Computed values

[PET-OMat-S (machine-learned potential)] Cd1 S1 in R3m, #160, (11-20) facet, film thickness 10.3 Å: surface energy = 0.33 J/m2
[SevenNet-l3i5 (machine-learned potential)] In2 O1 Sc6 in Fm-3m, #225, (111) facet, film thickness 10.3 Å: surface energy = 0.91 J/m2
[r2SCAN] Al1 Ni2 Ti2 in P4/mbm, #127, (100) facet, film thickness 10.1 Å: surface energy = 2.53 J/m2
[HSE06] N2 P1 Sn1 Ti4 in P-6m2, #187, (11-20) facet, film thickness 7.8 Å (remark: doubtful: it includes the strain energy of another functional's geometry): surface energy = 1.74 J/m2
[AM05] C2 In1 Sc4 Sn1 in P-6m2, #187, (11-20) facet, film thickness 8.3 Å (remark: doubtful: it includes the strain energy of another functional's geometry): surface energy = 1.58 J/m2
[HSE06] MgSiPAs in Cc, (010) surface, 8.3 Å film: surface energy = 0.79 J/m2
[PBEsol] Fe2 Hf1 Si2 in Pbcm, #57, (010) facet, film thickness 13.9 Å (remark: doubtful): surface energy = 2.61 J/m2
[r2SCAN] Ir4 Nb5 Pd1 in P4/mmm, #123, (101) facet, film thickness 11.2 Å: surface energy = 2.73 J/m2
[optPBE-vdW] Co3 Fe1 Y2 in P6_3/mmc, #194, (10-10) facet, film thickness 13.2 Å (remark: doubtful: it includes the strain energy of another functional's geometry): surface energy = 1.43 J/m2
[LDA] Au1 Ni2 Zn1 in Pmmn, #59, (100) facet, film thickness 10.6 Å (remark: doubtful: it includes the strain energy of another functional's geometry): surface energy = 2.19 J/m2
[MS0] YBiO3 in R-3, (0001) surface, 9.8 Å film: surface energy = 0.87 J/m2
[PET-OMat-S (machine-learned potential)] Ge2 Sb1 Te4 in C2/m, #12, (110) facet, film thickness 7.8 Å: surface energy = 0.14 J/m2